C₆H₄F₄Br₂N₂ [P1̄] was studied in r2SCAN+D3(BJ) (remark: doubtful), where its direction-averaged hole mass mh (harmonic mean) equals 1.982 m_0.